K2TlInSb2 (Cm, monoclinic) was studied in LAK, where its electron band mass equals 0.20 m₀. AgAuSnO2 (C2/c, monoclinic) was studied in r2SCAN meta-GGA, where its electron band mass equals 0.45 m₀. K4Ta3NbO12 (Im-3m, cubic) was studied in r2SCAN-L, where its electron band mass equals 0.43 m₀. BePb4SSe4 (I4/m) was studied in DFT (PBEsol), where its electron band mass equals 0.20 m₀. Within DFT (PBEsol), YAuOS (Cmme, orthorhombic) is found to have an electron band mass of 1.19 m₀. Ba3ZrTi2O9 (Pmm2, orthorhombic) (+3% (010) biaxial strain, out-of-plane dimension fixed) was studied in DFT (PBEsol), where its electron band mass equals 0.77 m₀. arsenic pentachloride (AsCl5) (C2/m, monoclinic) (external pressure of 1 GPa) was studied in TASK, where its electron band mass equals 0.67 m₀. Within r2SCAN meta-GGA, TiWO5 (Pmc21, orthorhombic) (ε_[100] = +1.5%, uniaxial) is found to have an electron band mass of 1.09 m₀. Within DFT (PBEsol), La2TaNbO8 (P-1, triclinic) (fixed Lu2TaNbO8 cell) is found to have an electron band mass of 2.12 m₀. Within DFT-LDA, Ba3MoO6 (C2/m, monoclinic) is found to have an electron band mass of 0.73 m₀. CaTe2O5 (C2/c, monoclinic) was studied in r2SCAN meta-GGA, where its electron band mass equals 0.91 m₀. Within r2SCAN meta-GGA, ordered Si0.5Ge0.5 (P-6m2, hexagonal) (under biaxial strain of -0.75% in the (10-10) plane) is found to have an electron band mass of 0.32 m₀. Within DFT-LDA, CsGeS3 (P-1, triclinic) is found to have an electron band mass of 0.74 m₀. K2HgSiSe4 (I-42m, tetragonal) was studied in HSE12, where its electron band mass equals 0.31 m₀. Experiment gives CdTe (zincblende, F-43m) an electron mass of 0.1 m_e. Within DFT (PBEsol), wurtzite CdTe (P63mc) is found to have an electron band mass of 0.06 m₀. Within HLE17, Ca2AlTaO6 (Fm-3m, cubic) is found to have an electron band mass of 0.98 m₀. Ge2H4O2SSe (Pc) was studied in MS-PBEl, where its electron band mass equals 0.77 m₀. Within rev-vdW-DF2, orthorhombic germanium monoselenide is found to have an electron band mass of 0.23 m₀. Si3Ge5O16 (P1) (at 3 GPa) was studied in vdW-DF2, where its electron band mass equals 0.45 m₀. Within DFT (PBEsol), nickel(II) orthosilicate (Ni2SiO4) (Fd-3m, cubic) (+3% (001) biaxial strain, out-of-plane dimension fixed) (remark: doubtful) is found to have an electron band mass of 1.01 m₀. Within r2SCAN+rVV10, C14H24Sn2 (C2/m, monoclinic) (remark: doubtful) is found to have an electron band mass of 2.21 m₀. Within DFT (PBEsol), PbB2Te4 (I422, tetragonal) (remark: doubtful) is found to have an electron band mass of 0.42 m₀. Within DFT (PBEsol), Be3CdHg3S7 (R3m, rhombohedral) (under uniaxial strain of +1% in the [0001] direction, other dimensions fixed) (remark: doubtful: the gap is so narrow that the bands may be inverted) is found to have an electron band mass of 0.07 m₀. half-Heusler TiCoAs (F-43m, cubic) was studied in DFT (PBEsol), where its electron band mass equals 2.71 m₀. Within r2SCAN meta-GGA, LaInHgTe3 (Cmcm, orthorhombic) is found to have an electron band mass of 0.38 m₀. Sr2MgH6 (P-3m1, trigonal) (ε_[11-20] = +2%, uniaxial) was studied in mBEEF (remark: doubtful), where its electron band mass equals 0.45 m₀. Within TPSS, HgIn4P4Se (R3m, rhombohedral) (fixed HgIn4P4S cell) is found to have an electron band mass of 0.05 m₀. Within mTASK, AuTlBr4 (C2/m, monoclinic) is found to have an electron band mass of 0.67 m₀. Within DFT (PBEsol), In2Al2P3Sb (Cm, monoclinic) is found to have an electron band mass of 0.13 m₀. Ni3ZnO7 (R-3, rhombohedral) (under biaxial strain of +1% in the (0001) plane) was studied in r2SCAN meta-GGA, where its electron band mass equals 1.57 m₀. Within r2SCAN meta-GGA, Ag2CuF4 (Cmce, orthorhombic) (remark: doubtful) is found to have an electron band mass of 0.52 m₀. CaOF (C2/m, monoclinic) was studied in LAK, where its electron band mass equals 1.23 m₀.